First-principles data

Within TASK, FeCo4Ni (space group P3m1) is found to have an electronic DOS in a window of about ±0.2 eV centered on the Fermi energy of 0.735 states/eV per atom, a spin polarization near the Fermi level of -67.67 % and a maximum local spin moment of 2.867 Bohr magnetons.

Within DFT (r2SCAN), hexagonal BaZnGa (space group No. 187) is found to have an electronic DOS in a window of about ±0.2 eV centered on the Fermi energy of 0.818 states/eV per atom, an average Fermi velocity of 4.051 10⁵ m/s, a direction-averaged Drude plasma frequency of 4.338 eV, a free-carrier plasma energy in the ab plane of 5.202 eV, an intraband plasma frequency ωp (E ∥ c) of 1.529 eV and a ρ0λ averaged over transport directions of 15.62 10⁻¹⁶ Ω m².

Within DFT (LDA), orthorhombic Co₃Ga₂Ge (space group No. 65) (+2.4% shear strain between [100] and [001]) is found to have an electronic DOS in a window of about ±0.2 eV centered on the Fermi energy of 0.509 states/eV per atom, a spin polarization near the Fermi level of 35.26 % and a maximum local spin moment of 0.532 Bohr magnetons.

Within DFT (PBEsol), orthorhombic Sc₃As₂S (space group No. 71) (at 20 GPa) is found to have an electronic DOS in a window of about ±0.2 eV centered on the Fermi energy of 0.256 states/eV per atom.

Within vdW-DF-C09, SrPb2Bi (space group P4/mmm) (+0.8% biaxial strain in the (110) plane) (remark: doubtful) is found to have an electronic DOS in a window of about ±0.2 eV centered on the Fermi energy of 0.563 states/eV per atom.

Within SCAN, trigonal Co₂SnGe₂ (space group No. 164) (on the lattice of Co2GaGe2) is found to have an electronic DOS in a window of about ±0.2 eV centered on the Fermi energy of 0.390 states/eV per atom.

tetragonal Ba₂CaAl (space group No. 123) was studied in WC, where its electronic DOS in a window of about ±0.2 eV centered on the Fermi energy equals 0.929 states/eV per atom and its average Fermi velocity equals 2.941 10⁵ m/s.

Ir3Cu (space group P4/mmm) was studied in DFT (LDA), where its electronic DOS in a window of about ±0.2 eV centered on the Fermi energy equals 0.697 states/eV per atom and its average Fermi velocity equals 5.372 10⁵ m/s.